Simulation summary

Crystal  Space group  Method  Result
NiAlCrO4  P41  r2SCAN+U  site-projected magnetic moment of Ni -1.66 μB; site-projected magnetic moment of Cr 2.43 μB
Sr2Pt4InSb3  No. 115  r²SCAN  Pt–Sb nearest-neighbor distance 2.63 Å; Pt–In nearest-neighbor distance 2.70 Å; Sr–Pt nearest-neighbor distance 3.48 Å
Mg5Au4Sn  No. 123  r²SCAN  number of 5d electrons per gold atom in filled states 9.8; gold 5d band centre (filled states only, Fermi level at zero) -5.10 eV; number of 5s electrons per tin atom in filled states 1.8; tin 5s band centre (filled states only, Fermi level at zero) -7.24 eV; number of 5p electrons per tin atom in filled states 3.3; tin 5p band centre (filled states only, Fermi level at zero) -3.10 eV
Fe3N2  Pbcm  r²SCAN  average net Bader charge per Fe atom 1.01 e; average net Bader charge per N atom -1.52 e